First-principles data

1. ZnO(0001) (wurtzite, hydroxylated, 5.6 bridging OH/nm²), surface Zn atom (bonded to 5 O, and to Cl of the adsorbate; 0.9 Å below the adsorbate-free surface's top heavy atom) beside intact adsorbed AlCl3, adsorbate coverage of 0.92 per nm²: r²SCAN+rVV10 (remark: the slab has an unscreened polarization field; partly dissociated, with a bond stretched by over 18%; at best metastable, as a reacted form is lower; a bond of the surface opens) minimum Zn–O bond length 2.08 Å, maximum bond distance r_max(Zn–O) 2.22 Å, Zn–Cl(ads) bond length 2.63 Å